DFT results

Q: What does PBE+U give for monoclinic SrNiPO5 (C2, No. 5)?
A: The mean atomic volume is 13.6 Å³/atom.

Q: What does SevenNet-l3i5 (machine-learned potential) give for tetragonal CsPbIF2 (P4/mmm, No. 123)?
A: The GH is 11.46 GPa, the polycrystalline Young's modulus (Hill) is 29.88 GPa, the elastic stiffness constant C11 is 50.93 GPa, the elastic stiffness constant C12 is 28.14 GPa, the elastic stiffness constant C13 is 7.32 GPa and the elastic stiffness constant C33 is 45.83 GPa.

Q: What does PBE+D3(BJ) give for cubic Ge5SiN8 (F-43m, No. 216) (+4.5% axial strain along [111] at fixed cross-section)?
A: The effective mass of electrons is 0.34 m_0.

Q: What does PBE+U give for cubic niobium iron antimonide (F-43m, No. 216) (remark: without LO-TO splitting)?
A: The highest-frequency Γ mode without LO–TO splitting is 254 cm⁻¹.

Task: estimate the PET-MAD-S 1.6 (machine-learned potential) result for tetragonal YAgOS (I-4m2, No. 119) (at p = 6 GPa).
Answer: lowest q = 0 optical phonon frequency ν_opt (minus sign if imaginary) -227.9 cm⁻¹

Task: estimate the DFT (PBEsol) result for In2GaAlO6 (Cm).
Answer: heat of formation -1.99 eV per atom

Task: estimate the DFT (PBEsol) result for tetragonal Ru8N5 (P4/mmm, No. 123).
Answer: ρ 10.46 g cm⁻³, mean NN distance 2.040 Å, cell length a 4.146 Å, unit cell dimension c 8.110 Å and mean first-shell distance ⟨R⟩ for the Ru site 2.081 Å

Task: estimate the MACE-MPA-0+D3(BJ) (machine-learned potential) result for monoclinic InAl3O6 (Cm, No. 8).
Answer: mean atomic volume 10.9 Å³/atom